Computed values

When the (301) facet of Ag4WO5 (I-4, tetragonal) is calculated with r²SCAN+U (remark: may be polar), the surface energy σ is 0.5 J/m^2.
We ran r2SCAN on the (001) surface of Nb19Ge5 (Pmmm) and found that its surface energy σ is 2.2 J/m^2.
We ran r²SCAN+rVV10 on the (011) facet of Bi2Sb (Pmma, orthorhombic) and found that its surface energy σ is 0.3 J/m^2.
When the (217) surface of Ti2W3Mo5Re4 (P4/mmm) is calculated with PBEsol, the surface energy σ is 3.5 J/m^2.
When the (211) facet of CaCu3O4 (Pm-3n, cubic) is calculated with r2SCAN, the surface energy σ is 1.1 J/m^2.
When the (102) facet of CuZn2AlS4 (I-4, tetragonal) is calculated with r2SCAN, the surface energy σ is 0.6 J/m^2.
When the (100) facet of GeSiB5 (C2, monoclinic) is calculated with r²SCAN+rVV10, the surface energy σ is 2.5 J/m^2.
When the (40-41) facet of Ta4CN3 (P-6m2, hexagonal) is calculated with r2SCAN, the surface energy σ is 3.0 J/m^2.
When the (11-20) facet of ZnBe2Te3 (P63mc, hexagonal) is calculated with r2SCAN, the surface energy σ is 0.3 J/m^2.
We ran r2SCAN on the (100) facet of Be2SiC2 (P-4m2, tetragonal) and found that its surface energy σ is 1.9 J/m^2.
We ran r2SCAN on the (10-11) facet of Sc2H2S (P63/mmc, hexagonal) and found that its surface energy σ is 1.3 J/m^2.
When the (11-23) surface of Pd3S2 (R32) is calculated with r2SCAN, the surface energy σ is 0.7 J/m^2.
When the (10-12) surface of LaS (P63/mmc) is calculated with r2SCAN, the surface energy σ is 0.9 J/m^2.
When the (350) surface of CsKPdP2 (Cmcm) is calculated with r²SCAN+rVV10, the surface energy σ is 0.4 J/m^2.
When the (211) facet of Si2BP (I-42d, tetragonal) is calculated with r2SCAN (remark: may be polar), the surface energy σ is 1.8 J/m^2.
We ran r2SCAN on the (221) facet of L12 Ni3Pt (Pm-3m, cubic) and found that its surface energy σ is 2.1 J/m^2.